Computed values

Within DFT-r2SCAN, IrSi2 (Fm-3m) is found to have a unit-cell edge length a of 5.679 Å, a ρ of 9.006 g/cc, an avg. NN distance r_NN of 2.459 Å and a minimum distance between any two atoms of 2.459 Å.
a zincblende aluminum nitride(1 1 0) slab (10.8 Å film) was studied in DFT-PBEsol, where its avg. NN distance r_NN equals 1.855 Å, its vertical distance between the film's topmost and bottommost nuclei equals 9.270 Å and its minimum distance between any two atoms equals 1.787 Å.
Within DFT-PBE, the (110) surface of LaB5P (P4mm) (11.9 Å film) (remark: doubtful: the cells may differ in a second way, such as a distortion that only some of them made, so their differences needn't come from the stated change) is found to have a density of electronic states g(E) within roughly 0.2 eV on either side of the Fermi level of 0.123 states/eV per atom.
Within PBE+D3(BJ), N_Al⁰ (next to 1 C and 3 N) in Al6C3N2 (R-3m, No. 166) (33-atom cell, from the pure elements) (remark: doubtful: it includes the strain energy of another functional's geometry) is found to have a formation energy of 5.20 eV.
Within DFT-PBEsol, a SnGe3(11-20) slab (P3m1, No. 156) (6.2 Å film, hydrogen-capped) is found to have an electron affinity χ of 3.23 eV.
Within revPBE, La2InGaO6 (R-3, No. 148) (remark: doubtful: the cell and its end members may not have kept one structure) is found to have an energy relative to the composition-weighted average of LaGaO3 and LaInO3 in their R-3c forms of 10.04 meV atom⁻¹.
The (110) surface of zinc-blende ZnS (F-43m) (9.5 Å film) was studied in PBE0@PBE, where its calculated lowest direct bandgap equals 4.353 eV. As measured, bulk ZnS (sphalerite, F-43m) has a band gap of 3.6 eV.
Within BLYP, a SnGeSTe(0 1 0) slab (Cm, No. 8) (6.3 Å film) is found to have an electron affinity χ of 3.88 eV.
Within DFT-PBEsol, a CuPt-ordered In2PAs(11-20) slab (R3m, No. 160) (8.4 Å film) is found to have an electron affinity χ of 4.01 eV.
Within optB88-vdW, Bi_Sn in SnPtS4 (P-3m1, No. 164) (under +2% of biaxial strain in the (0001) plane, 1 in 4) is found to have a calculated largest gap near E_F of 0.406 eV and a calculated HOMO-LUMO energy gap ΔE_HL of 0.000 eV.
Within DFT-PBEsol, a two-dimensional structure of BiSbSe3 (remark: doubtful) is found to have a VBM depth below vacuum of 5.68 eV.
Within RPBE, Fe2CoPt2MnNi2 (C2/m, No. 12) is found to have a density of electronic states g(E) within roughly 0.4 eV on either side of the Fermi level of 0.833 states/eV per atom, an electron spin polarization in an energy window around E_F of -41.06 % and a maximum site-projected spin moment of 3.266 μ_B.
Mg4Ag3Au (Im-3m, No. 229) was studied in SevenNet-l3i5 (machine-learned potential), where its Hill shear modulus equals 12.52 GPa, its aggregate Young's modulus Y (VRH) equals 35.34 GPa, its largest normal-mode wavenumber at the simulation cell's Brillouin-zone center equals 230.2 1/cm and its energy relative to the composition-weighted average of MgAu and MgAg in their Pm-3m forms equals 5.384 meV atom⁻¹.
V_Pt⁰ (next to 1 Se and 5 Te) in Pt3Se2Te4 (Cm, No. 8) (27-atom cell) was studied in DFT-r2SCAN (remark: doubtful: the average over energy may be far from the value at the Fermi level itself, and can even change the other way), where its density of electronic states g(E) within roughly 0.4 eV on either side of the Fermi level equals 0.272 states/eV per atom.
Within DFT-PBE, the (110) surface of half-Heusler MgPtSb (F-43m) (6.7 Å film) is found to have a density of electronic states g(E) within roughly 0.2 eV on either side of the Fermi level of 0.568 states/eV per atom.
Within DFT (LDA), V_Te⁰ (site 4 of 4) in Ge7S2SeTe4 (Cm, No. 8) (42-atom cell, from the pure elements) (remark: doubtful: it includes the strain energy of another functional's geometry) is found to have a formation energy of 2.73 eV.